- Pt8Sn intermetallic in I4/mmm: r²SCAN atomic volume 15.7 Å³ per atom
- inverse spinel magnesium indium oxide (101) surface in Imma: r²SCAN specific surface energy 1.65 J/m²
- Pb2P2O7 in P-1, gap: HSE06, wavelength: 589, thickness: 500: r2SCAN with independent particles and HSE06's gap variation of the optical absorption onset with polarisation 0.20 eV, abs. coeff. (589 nm) 0.00 per μm, photovoltaic efficiency limit for an absorber thickness of 500 nm 0.0 %, ion-clamped dielectric constant within the independent-particle approximation (IPA) 3.47, Abbe number 37.2
- LaPdGa6 intermetallic in P4/mmm: r2SCAN+rVV10 net magnetization 0.00 μ_B/atom